## Li4NpO5 (space group I4/m)
r2SCAN+U results
heat of formation: -2.60 eV per atom